First-principles data

Within DFT-r2SCAN, indium at the niobium position (InNb) in NbC (Fm-3m) is found to have a Bader charge of In of 1.49 e, a magnetic moment of In of 0 μB, a relaxation volume of 3.6 Å³ and a shortest In-C distance of 2.31 Å.